DFT results

## CsMgI3 (P63/mmc, No. 194)
HSE06+BSE results
electron–hole binding energy of the lowest direct excitonic state: 0.732 eV
RI at 589 nm (incl. excitons): 2.086

## In3Ga2As4P (Cm)
HSE results
me*: 0.05 m_e

## SbCoF6 (R-3, No. 148)
HSE results
magnetic moment per atom: 0.25 μB/atom

## BaZrS3 (Cmmm, No. 65)
DFT-LDA results
remark: doubtful: it includes the strain energy of another functional's geometry
E_form: -1.93 eV atom⁻¹

## AlNbO4 (Cmmm, No. 65)
RPA@r²SCAN results
total energy with respect to the I-4m2 structure: -28.38 meV/atom

## MoCuNi2 (Pmm2, No. 25)
GGA-PBEsol results
νH: 0.379
polycrystalline longitudinal sound velocity: 5.654 km/s
transverse wave speed cT in a polycrystalline solid: 2.497 km/s
ΘD (elastic): 367.9 K

## TiSi3C4 (P-4m2, No. 115), under an applied pressure of 8 GPa
GFN1-xTB (tight binding) results
volume: 10.9 Å³ per atom

## IrAgZn4Si2 (P-6m2, No. 187)
HSE results
remark: doubtful: it includes the strain energy of another functional's geometry
E_form: -0.07 eV atom⁻¹

## Ca2InGaN2 (P4mm, No. 99), under an applied pressure of 9 GPa
HSE results
remark: without LO-TO splitting
top zone-centre optical mode: 760 cm-1

## MgNbIrZn (F-43m)
HSE results
remark: without LO-TO splitting
top zone-centre optical mode: 311 cm-1

## VW (Pm-3m, No. 221)
HISS results
volume: 14.2 Å³ per atom

## NaYSeTe (I212121, No. 24), (001) biaxial strain, ε = -1.6%
DFT-LDA results
calculated bandgap energy: 2.28 eV

## Ba2Zn2SiAl (P-6m2, No. 187)
r²SCAN+SOC results
E_form: -0.33 eV atom⁻¹

## KCu4P3 (R-3m, No. 166)
PET-OMat-S (machine-learned potential) results
G_VRH: 26.64 GPa
VRH Young's modulus: 70.00 GPa
elastic modulus C11: 107.8 GPa
elastic modulus C12: 62.38 GPa
elastic modulus C13: 30.62 GPa
elastic modulus C33: 105.7 GPa

## Ni3PdIn8 (Pm-3m, No. 221)
PBEsol+DMFT results
calculated bandgap energy: 0.00 eV

## V5Ni (P2/m, No. 10), (001) biaxial strain, ε = +1.5%
optB86b-vdW results
density of states within about 0.2 eV of the Fermi energy: 1.268 states/eV per atom

## CsHSe (R3m, No. 160)
RPA@r²SCAN results
remark: doubtful: it includes the strain energy of another functional's geometry
E_form: -0.86 eV atom⁻¹
expt.: CsHSe (Pm-3m): formation enthalpy -36.7 kcal/mol (298 K)

## Rb2SeCl4IBr (I4mm)
PBEsol+D3(BJ) results
calculated minimum vertical band gap: 1.794 eV

## Be2PN3 (Cmc21, No. 36), [001] axis strained uniaxially by -0.75%
HISS results
calculated minimum vertical band gap: 7.227 eV

## AuSn2Sb (R3m, No. 160)
PET-OMAD-S (machine-learned potential) results
elastic modulus C44: 23.10 GPa
νH: 0.390
polycrystalline longitudinal sound velocity: 2.992 km/s
transverse wave speed cT in a polycrystalline solid: 1.270 km/s
ΘD (elastic): 144.8 K

## HgAs2O6 (P-31m)
GGA-PBEsol results
min. optical phonon freq. at Γ (imag. as negative): 98.14 cm-1
lattice thermal conductivity κ⊥ (normal to c) at 300 K: 9.382 W/m-K

## Hf4RhCd (P4/mmm, No. 123)
r²SCAN results
c-axis resistivity–mean free path product: 32.45 10⁻¹⁶ Ω m²

## Nb3W4Mo (P4/mmm, No. 123)
PET-OMat-S (machine-learned potential) results
bulk modulus K: 239 GPa

## NbPdGa (Fmm2, No. 42)
r²SCAN+D3(BJ) results
volume: 15.2 Å³ per atom